{"compound": "orthorhombic HfTa2NbC4", "space_group": "Pmm2, No. 25", "system": "substitutional Sn on the Ta site (site 2 of 2), 1 of 8 replaced", "method": "r²SCAN+SOC", "density of states within about 0.4 eV of the Fermi level [states/eV per atom]": 0.282}
{"compound": "tetragonal MoNi14Ga", "space_group": "P4/mmm, No. 123", "system": "neutral interstitial H atom, 32-atom simulation cell", "method": "DFT (PBEsol)", "density of states within about 0.4 eV of the Fermi level [states/eV per atom]": 1.349, "spin polarisation near the Fermi level [%]": -30.06, "net spin moment of the cell [μB]": 7.498, "largest spin moment on one atom [μB]": 0.665}
{"compound": "orthorhombic ZrPd2Cu", "space_group": "Pmmn, No. 59", "system": "substitutional Hf on the Zr site, 1 of 8 replaced", "method": "DFT (PBEsol)", "density of states within about 0.4 eV of the Fermi level [states/eV per atom]": 0.425}
{"compound": "zirconium(I) chloride (ZrCl)", "system": "neutral antisite Cl on the Zr sublattice in a sheet, 36-atom simulation cell", "method": "SOGGA", "density of states within about 0.4 eV of the Fermi level [states/eV per atom]": 0.496}
{"compound": "TiRh4Al3", "space_group": "P4/mmm", "method": "DFT-LDA", "density of states within about 0.4 eV of the Fermi level [states/eV per atom]": 0.576}
{"compound": "hexagonal Sr3RhN3", "space_group": "P63/m, No. 176", "system": "neutral N-site vacancy, 28-atom simulation cell", "method": "r²SCAN+SOC", "density of states within about 0.4 eV of the Fermi level [states/eV per atom]": 0.567}
{"compound": "tetragonal IrCoNi2Al4", "space_group": "I4mm, No. 107", "method": "BLYP", "density of states within about 0.4 eV of the Fermi level [states/eV per atom]": 0.488}
{"compound": "tetragonal Fe2Ni10AsP", "space_group": "I4/mmm, No. 139", "method": "DFT (PBEsol)", "density of states within about 0.4 eV of the Fermi level [states/eV per atom]": 0.669, "spin polarisation near the Fermi level [%]": -36.47, "largest spin moment on one atom [μB]": 3.027, "magnetocrystalline anisotropy (positive for an easy axis) [meV/atom]": -0.013, "magnetocrystalline anisotropy per volume (positive for an easy axis) [MJ/m³]": -0.187, "orbital moment of the most magnetic element [μB]": 0.056}
{"compound": "tetragonal Ba2MgGa3Al4", "space_group": "P-4m2, No. 115", "system": "neutral Al-site vacancy (site 3 of 3), 30-atom simulation cell", "method": "r²SCAN+SOC", "density of states within about 0.4 eV of the Fermi level [states/eV per atom]": 0.333}
{"compound": "tetragonal ditantalum silicide (Ta2Si)", "space_group": "I4/mcm, No. 140", "system": "substitutional In on the Si site, dopant: In, 25%", "method": "DFT-LDA", "density of states within about 0.4 eV of the Fermi level [states/eV per atom]": 0.598}
{"compound": "orthorhombic CuNiIrS4", "space_group": "Imma, No. 74", "system": "substitutional Al on the Ir site, 1 of 4 replaced", "method": "HSE06 hybrid DFT", "remark": "doubtful: the average over energy may be far from the value at the Fermi level itself, and can even change the other way", "density of states within about 0.4 eV of the Fermi level [states/eV per atom]": 0.166}
{"compound": "TiVN", "space_group": "P3m1", "method": "r2SCAN meta-GGA", "density of states within about 0.4 eV of the Fermi level [states/eV per atom]": 0.442}